Calculated properties

α-Al₂O₃ (#167), C–N complex (C_{Al}–N_{O}), charge +1, spin 1/2, about C1 symmetry, nucleus: Al with 5 O at 1.84 to 1.97 Å and 1 N at 2.05 Å, 2.05 Å from the atom with the most spin / PBEsol on HSE06 geometries (remark: this charge is never the stable one; the isotropic part lacks core polarization) / isotropic ²⁷Al HFCC -7.58 MHz / ²⁷Al anisotropic hyperfine constant b (A∥ = a + 2b) 1.39 MHz
wurtzite AlN (#186), P replacing Al (P_{Al}), charge -3, spin 1/2, about C1 symmetry, nucleus: Al with 4 N at 1.82 to 1.89 Å, 3.13 Å from the atom with the most spin / PBEsol on HSE06 geometries (remark: this charge is never the stable one; the isotropic part lacks core polarization) / isotropic ²⁷Al HFCC 46.2 MHz / ²⁷Al anisotropic hyperfine constant b (A∥ = a + 2b) 2.52 MHz